Task: estimate the DFT (r2SCAN) result for KNa₅H₆ [C2/m, No. 12].
Answer: formation energy from the elements -0.27 eV/atom